According to HSE06, a triply O-backbonded Si dangling bond near the interface of nitrogen-incorporated SiO2 on Si(110) (6.1 Å inside amorphous SiO2 from interface 1, E_F set at E_V of Si, exchange with H2 molecules) (remark: one site in one model; not checked against measurements) has a defect formation energy at charge +1, measured from the H-passivated configuration of the site of 1.58 eV and a defect formation energy at charge 0, measured from the H-passivated configuration of the site of 1.94 eV.